Computed values

[r²SCAN] amorphous InGaZnO_x (In/Ga/Zn molar ratio 2/1/3), O atom (of a hydroxyl; neighbours Zn at 2.00 Å (which has 4 O), In at 2.16 Å (6 O), In at 2.29 Å (5 O); H at 1.010 Å; 1.01 Å from the defect) at interstitial H (charge -1; as a hydroxyl; nearest metals Zn at 2.5 Å, Zn at 2.6 Å, Zn at 2.6 Å, Ga at 2.7 Å and In at 2.7 Å) (remark: such values missed their lab check; a learned potential made the glass; it may ionize in a larger cell; metals trap two of the electrons, and in HSE06 such forms are almost never as stable as charge +1): C_Q (e²qQ/h) of ¹⁷O = -3.40 MHz, quadrupolar asymmetry parameter ηQ = 0.13